Calculated properties

With MACE-MPA-0 (machine-learned potential), we obtain for the V_Ni⁰ defect in orthorhombic Fe₂PtNi intermetallic in Cmmm, orthorhombic (32-atom cell, chemical potentials of the pure elements) a formation energy of 1.61 eV.